With r2SCANh, we obtain for tetragonal Al$_2$SiTe in #122 a net magnetic moment μ of 0.0 μB per atom. Calculations on Zn3V2O8 in Cmce with r2SCAN yield a net magnetic moment μ of 0.0 μB per atom. With r2SCAN, we obtain for monoclinic RuAlSrO$_5$ in #15 a net magnetic moment μ of 0.0 μB per atom. With r2SCAN, we obtain for YBiO3 in R3c a net magnetic moment μ of 0.0 μB per atom. Calculations on Ca7Sn3O2 in Cmmm with HSE06 yield a net magnetic moment μ of 0.0 μB per atom. With HSE06, we obtain for orthorhombic WCa$_2$SrN$_4$ in #61 a net magnetic moment μ of 0.0 μB per atom. Calculations on monoclinic BiYBa$_2$O$_6$ in #12 with HSE06 yield a net magnetic moment μ of 0.0 μB per atom. With r2SCAN, we obtain for NdCd6 in I4/mmm (remark: 4f moments left out) a net magnetic moment μ of 0.0 μB per atom. Calculations on orthorhombic CdSr$_2$P$_2$ in #36 with r2SCAN+rVV10 yield a net magnetic moment μ of 0.0 μB per atom. Calculations on orthorhombic In$_2$Ba$_5$Sb$_6$ in #55 with r2SCAN yield a net magnetic moment μ of 0.0 μB per atom. Calculations on orthorhombic SnIn$_4$Co$_2$Zr$_4$ in #65 with r2SCAN yield a net magnetic moment μ of 0.0 μB per atom. With HSE06, we obtain for monoclinic GaLaSe$_2$ in #6 a net magnetic moment μ of 0.0 μB per atom.